First-principles data

Zr6PdC4 [Cmcm] / DFT (r2SCAN) / resistivity times mean free path along worst axis: 58.4 ×10⁻¹⁶ Ω m²
Ta₂Nb₄W [P1̄] / DFT (r2SCAN) / formation energy: -0.01 eV/atom
Mg(NH₃)₂Cl₂ (diamminemagnesium chloride) [Imma] / r2SCAN+rVV10 / electrons per atom (filled shells, N 2p): 4.4 / band centre from the valence band top (filled shells, N 2p): -4.34 eV / electrons per atom (filled shells, H 1s): 0.5 / band centre from the valence band top (filled shells, H 1s): -5.74 eV / electrons per atom (filled shells, Cl 3p): 5.8 / band centre from the valence band top (filled shells, Cl 3p): -1.18 eV
Sr₃Zn₂Al [Pnma] / DFT (r2SCAN) / electrons per atom (filled shells, Zn 3d): 10 / band centre from the Fermi level (filled shells, Zn 3d): -7.28 eV / electrons per atom (filled shells, Al 3p): 3.6 / band centre from the Fermi level (filled shells, Al 3p): -1.69 eV